DFT results

Task: estimate the PET-OMat-S (machine-learned potential) result for Ge3HfSn2S9 (Cmmm).
Answer: wavenumber of the lowest-lying optical phonon at the Brillouin zone centre (negative if imaginary) -215.1 cm^-1

Q: What does SevenNet-l3i5 (machine-learned potential) give for Y2ScInN4 (I4/mmm)?
A: The wavenumber of the lowest-lying optical phonon at the Brillouin zone centre (negative if imaginary) is 134.3 cm^-1.

Q: What does MACE-MPA-0 (machine-learned potential) give for PbSi<sub>2</sub>Ge<sub>3</sub> (I-4m2) (in the SnSi<sub>2</sub>Ge<sub>3</sub> lattice)?
A: The wavenumber of the lowest-lying optical phonon at the Brillouin zone centre (negative if imaginary) is 54.85 cm^-1.

Task: estimate the DFT-PBEsol result for MnAl<sub>3</sub> intermetallic (Pm-3m).
Answer: wavenumber of the lowest-lying optical phonon at the Brillouin zone centre (negative if imaginary) 203.7 cm^-1

In experiments on unstrained K2CO3 (monoclinic), the refractive index is 1.426 (at 589 nm, lower of two listed indices).
Task: estimate the DFT-PBE result for alpha-K<sub>2</sub>CO<sub>3</sub> (P6<sub>3</sub>/mmc) (ε_[0001] = -3%, uniaxial).
Answer: wavenumber of the lowest-lying optical phonon at the Brillouin zone centre (negative if imaginary) 44.76 cm^-1, ε<sub>∞</sub> (isotropic average) 2.284, long-wavelength index of refraction (isotropic average) 1.511 and double refraction (n<sub>e</sub> − n<sub>o</sub>) -0.140

Q: What does PBE+D3(BJ) give for Bi<sub>3</sub>Te<sub>2</sub>Se (P-3m1)?
A: The wavenumber of the lowest-lying optical phonon at the Brillouin zone centre (negative if imaginary) is 19.47 cm^-1.

Q: What does PET-OMat-S (machine-learned potential) give for Ni<sub>3</sub>Cu<sub>3</sub>Sb<sub>2</sub> (nickel copper antimonide) (Pmm2)?
A: The wavenumber of the lowest-lying optical phonon at the Brillouin zone centre (negative if imaginary) is 89.48 cm^-1.

Q: What does PET-OMAD-S (machine-learned potential) give for ZnSiN<sub>2</sub> (R3m)?
A: The wavenumber of the lowest-lying optical phonon at the Brillouin zone centre (negative if imaginary) is 169.5 cm^-1.

Q: What does PET-OMAD-S+D3(BJ) (machine-learned potential) give for OsGe (osmium germanide) (P2<sub>1</sub>3)?
A: The wavenumber of the lowest-lying optical phonon at the Brillouin zone centre (negative if imaginary) is 87.35 cm^-1.

Task: estimate the PET-OMat-S (machine-learned potential) result for CdZnSSe (R3m).
Answer: wavenumber of the lowest-lying optical phonon at the Brillouin zone centre (negative if imaginary) 48.14 cm^-1

Task: estimate the DFT-PBE result for a sheet of NiBr2 (on the lattice of NiCl2).
Answer: wavenumber of the lowest-lying optical phonon at the Brillouin zone centre (negative if imaginary) 103.2 cm^-1

Task: estimate the MACE-MPA-0+D3(BJ) (machine-learned potential) result for SrAl2HfO6 (R32).
Answer: wavenumber of the lowest-lying optical phonon at the Brillouin zone centre (negative if imaginary) -231.1 cm^-1

Task: estimate the PET-MAD-S 1.6 (machine-learned potential) result for YSc<sub>2</sub>InN<sub>4</sub> (yttrium scandium indium nitride) (I-4m2).
Answer: wavenumber of the lowest-lying optical phonon at the Brillouin zone centre (negative if imaginary) 148.9 cm^-1

Task: estimate the DFT-PBEsol result for AlN (aluminum nitride) (P6<sub>3</sub>/mmc).
Answer: wavenumber of the lowest-lying optical phonon at the Brillouin zone centre (negative if imaginary) 196.9 cm^-1

Q: What does PET-OMAD-S (machine-learned potential) give for a sheet of HfSSe?
A: The wavenumber of the lowest-lying optical phonon at the Brillouin zone centre (negative if imaginary) is 104.1 cm^-1.

Q: What does PET-MAD-S 1.6 (machine-learned potential) give for TiN (titanium nitride) (P6<sub>3</sub>/mmc)?
A: The wavenumber of the lowest-lying optical phonon at the Brillouin zone centre (negative if imaginary) is 239.2 cm^-1.

Q: What does DFT-r2SCAN give for a sheet of Sn<sub>2</sub>GeCdO<sub>4</sub> (in the Sn<sub>2</sub>GeZnO<sub>4</sub> lattice)?
A: The wavenumber of the lowest-lying optical phonon at the Brillouin zone centre (negative if imaginary) is -151.4 cm^-1.

Q: What does PET-OMat-S+D3(BJ) (machine-learned potential) give for MoWS<sub>4</sub> (molybdenum tungsten sulfide) (P-6m2) (-0.5% equibiaxial strain in (0001))?
A: The wavenumber of the lowest-lying optical phonon at the Brillouin zone centre (negative if imaginary) is 25.52 cm^-1.

Q: What does DFT-PBE give for AsGa<sub>2</sub>BN<sub>4</sub> (Pm)?
A: The wavenumber of the lowest-lying optical phonon at the Brillouin zone centre (negative if imaginary) is 105.3 cm^-1.

Task: estimate the DFT-PBEsol result for Ag<sub>2</sub>SnBr<sub>6</sub> (silver tin bromide) (Fm-3m).
Answer: wavenumber of the lowest-lying optical phonon at the Brillouin zone centre (negative if imaginary) -97.29 cm^-1

Q: What does DFT-PBE give for CuAu-ordered Ga<sub>2</sub>SbAs (+1% equibiaxial strain in (001), other strain components zero)?
A: The wavenumber of the lowest-lying optical phonon at the Brillouin zone centre (negative if imaginary) is 62.75 cm^-1.

Q: What does DFT (LDA) give for 2H-WSe2 (P63/mmc)?
A: The wavenumber of the lowest-lying optical phonon at the Brillouin zone centre (negative if imaginary) is 26.50 cm^-1.

Task: estimate the DFT-PBEsol result for half-Heusler NiMnSb.
Answer: wavenumber of the lowest-lying optical phonon at the Brillouin zone centre (negative if imaginary) 185.0 cm^-1

Q: What does DFT-PBE give for Cd<sub>2</sub>Mg<sub>2</sub>S<sub>3</sub>Te (P3m1)?
A: The wavenumber of the lowest-lying optical phonon at the Brillouin zone centre (negative if imaginary) is 26.57 cm^-1.